Computed values

Compound & Symmetry & Case & Functional & Nearest-neighbor distance averaged over all atoms [Å] & Mean distance between the aluminum site and the 6 closest atoms [Å] \\
\hline
Sc2AlBiO6 & R3 & on the lattice of Sc2TiBiO6 & DFT-PBE & 2.053 & 2.007 \\